r2SCAN+D3(BJ) predicts that InAlN2 in P3m1 (+1.5% biaxial strain in the (0001) plane) has a calculated E_gap of 1.4 eV. In experiments on Al0.5In0.5N (alloy, wurtzite, P63mc), the optical gap is 2.56 eV (film, sputtered on sapphire, degenerate n-type 10^20-10^21 cm-3, Burstein-Moss shifted).

DFT-LDA predicts that t-Se (at 2 GPa) has a calculated E_gap of 0.5 eV. In the lab, Se (grey (trigonal), P3121) at ambient pressure shows a band gap of 1.8 eV.

SevenNet-0 (machine-learned potential) predicts that Cu2NF in P-4m2 has a cell volume per atom of 12 A^3/atom.

GGA-PBEsol gives ZrCrN2 in P4/mmm (+0.75% biaxial strain in the (001) plane) a unit-cell parameter a of 3.130 Å, a lattice constant c of 4.338 Å, a ρ of 6.693 g/cc, an average nearest-neighbor distance of 2.169 Å, a smallest first-neighbour distance of nitrogen of 2.169 Å and a longest N bond length in the first coordination shell of 2.213 Å.